First-principles data

Formula & Symmetry & Case & Theory & Remark & Result \\
\hline
rock-salt MgO & - & B$_\text{Mg}$-Sc$_\text{Mg}$ complex, charge 0, atom: Sc with 6 O at 2.02 to 2.48 Å, part of the defect & HSE06 ΔSCF on r²SCAN geometries & such values missed their lab check, which had only other elements & ΔE$_B$(Sc 2p) relative to Sc_Mg (q = +1) -2.15 eV \\
cubic Sc$_2$O$_3$ & Ia$\bar{3}$ & Mg$_\text{Sc}$-Va$_\text{O}$ complex, charge -1, on the Sc site with 6 O at 2.12 Å, atom: Sc with 5 O at 2.07 to 2.17 Å, 2.1 Å from the defect & PBEsol ΔSCF on r²SCAN geometries & such values missed their lab check, which had only other elements & ΔE$_B$(Sc 2p) relative to the same site in the perfect lattice -1.46 eV; Sc 2p BE shift referenced to the mean over Sc sites in the pristine host -1.48 eV \\
wurtzite GaN & - & Sc$_\text{Ga}$-N$_\text{i}$ complex, charge -1, atom: Sc with 5 N at 1.99 to 2.12 Å, part of the defect & r²SCAN ΔSCF & such values missed their lab check, which had only other elements & ΔE$_B$(Sc 2p) relative to Sc_Ga (q = 0) -1.27 eV; initial-state Sc 2p binding-energy shift with respect to the Sc_Ga defect with charge 0 -1.21 eV; Sc 2p XPS shift due to final-state effects (referenced to scandium substituting for gallium in the 0 charge state) -0.06 eV \\